DFT results

## amorphous In2O3 network, reaction In-O + CH3OH → In-OCH3 + H-O of one molecule with one In-O bond, at one 2.12 Å bond picked for a low product, with the attacked In bonded to 6 O, and the leaving O to 4 In at angles of 94°, 94° and 115° to the bond, in the product
r2SCAN+rVV10 results
remark: a learned potential made the glass; other bonds change too; the molecule splits at another bond first; the attacked bond doesn't fully break
Bader charge on the attacked In atom: 1.96 e
Bader charge on the leaving O atom: -1.32 e
Bader charge of the molecule-derived O: -1.22 e
AIM charge on the hydrogen atom being transferred: 0.63 e